1. BiSc6P4 in #63: r²SCAN Sc 3d partial density of states at the Fermi level per eV per Sc atom 0.53, Bi 6s partial density of states at the Fermi level per eV per Bi atom 0.003, Bi 6p partial density of states at the Fermi level per eV per Bi atom 0.070, P 3p partial density of states at the Fermi level per eV per P atom 0.046
2. In3La5Ca in #189: r²SCAN Ca 3d partial density of states at the Fermi level per eV per Ca atom 0.10, La 5d partial density of states at the Fermi level per eV per La atom 0.41, La 4f partial density of states at the Fermi level per eV per La atom 0.046, In 5s partial density of states at the Fermi level per eV per In atom 0.007, In 5p partial density of states at the Fermi level per eV per In atom 0.22
3. In3Mg8 in #2: r²SCAN In 5s partial density of states at the Fermi level per eV per In atom 0.052, In 5p partial density of states at the Fermi level per eV per In atom 0.47
4. Mo8Nb in #139: r²SCAN Nb 4d partial density of states at the Fermi level per eV per Nb atom 0.33, Mo 4d partial density of states at the Fermi level per eV per Mo atom 0.39
5. Ba3SrPt3 in R-3: r²SCAN Ba 5d partial density of states at the Fermi level per eV per Ba atom 0.49, Sr 4d partial density of states at the Fermi level per eV per Sr atom 0.34, Pt 5d partial density of states at the Fermi level per eV per Pt atom 0.085
6. Zn5Y4Ca in #123: r²SCAN Ca 3d partial density of states at the Fermi level per eV per Ca atom 0.54, Y 4d partial density of states at the Fermi level per eV per Y atom 1.34, Zn 3d partial density of states at the Fermi level per eV per Zn atom 0.018
7. Zr3CN2 in #71: r²SCAN Zr 4d partial density of states at the Fermi level per eV per Zr atom 0.44, C 2p partial density of states at the Fermi level per eV per C atom 0.11, N 2p partial density of states at the Fermi level per eV per N atom 0.11
8. MoSi2 in Pnma: r²SCAN Mo 4d partial density of states at the Fermi level per eV per Mo atom 0.18, Si 3p partial density of states at the Fermi level per eV per Si atom 0.019
9. Cu2Ba in #141: r²SCAN Ba 5d partial density of states at the Fermi level per eV per Ba atom 0.70, Cu 3d partial density of states at the Fermi level per eV per Cu atom 0.060
10. Bi2In8Au in #12: r²SCAN Au 5d partial density of states at the Fermi level per eV per Au atom 0.076, In 5s partial density of states at the Fermi level per eV per In atom 0.12, In 5p partial density of states at the Fermi level per eV per In atom 0.30, Bi 6s partial density of states at the Fermi level per eV per Bi atom 0.050, Bi 6p partial density of states at the Fermi level per eV per Bi atom 0.42
11. Tl2Li3 in #166: r²SCAN Tl 6s partial density of states at the Fermi level per eV per Tl atom 0.053, Tl 6p partial density of states at the Fermi level per eV per Tl atom 0.44
12. VMo2 in C2/m: r²SCAN V 3d partial density of states at the Fermi level per eV per V atom 0.63, Mo 4d partial density of states at the Fermi level per eV per Mo atom 0.34